Simulation summary

When CrGaB2O6 (R-3) (under uniaxial strain of +1.5% in the [0001] direction) is calculated with DFT-HSE06, the highest spin moment of any atom is 2.884 Bohr magnetons.

When the nickel vanadium oxide NiVO4 (Imma) (+1.2% (001) biaxial strain) is calculated with DFT-HSE06, the highest spin moment of any atom is 0.942 Bohr magnetons.